According to r²SCAN, an O atom (bonded to 2 In and 2 Zn; 3.68 Å from the defect) at an O vacancy holding one H (charge -1; as H on metal; the missing O was bonded to 3 In and 1 Zn; nearest metals Zn at 1.5 Å, Zn at 1.7 Å, Zn at 1.8 Å, Zn at 2.4 Å and Zn at 3.2 Å) in InGaZnO4 in the amorphous phase (remark: such values missed their lab check; a learned potential made the glass; metals trap two of the electrons, and in HSE06 such forms are almost never as stable as charge +1; includes a lasting rearrangement of the glass) has an oxygen-17 quadrupolar coupling C_Q of 2.72 MHz and an asymmetry parameter of the nuclear quadrupole interaction of 0.83. At the LAK on r2SCAN geometries level, an O atom (bonded to 1 Ga and 2 Zn at 1.84 to 1.89 Å) in amorphous In-Ga-Zn oxide (In:Ga:Zn = 1:3:6) (defect-free, quenched sample 3) (remark: such values missed their lab check; a learned potential made the glass) shows an oxygen-17 quadrupolar coupling C_Q of 5.22 MHz.